First-principles data

cobalt chloride, ultrathin sheet | hybrid DFT (HSE06) | computed band-gap energy: 4.13 eV
B$_{2}$SbN in P-4m2, no. 115 | DFT-PBE | average DOS within approximately ±0.2 eV of the Fermi level: 0.341 states/eV per atom | mean carrier speed at the Fermi energy: 6.454 10⁵ m/s